{"formula": "NaSn2MoF8", "sg": "P-1", "xc": "r2SCAN+U", "total magnetic moment per atom [μ_B/atom]": 0.2}